DFT results

Compound  Theory  Remark  Reaction energy relative to isolated adsorbed species, without coadsorbate interactions [eV]
the reaction Rh(C2H4)2(Cp)* → Rh(cyclo[CCHCHCHCH])(C2H4)2* + H* on Al/Rh-terminated RhAl(110)  RPBE//rev-vdW-DF2  this method puts whole depositions too far uphill  0.09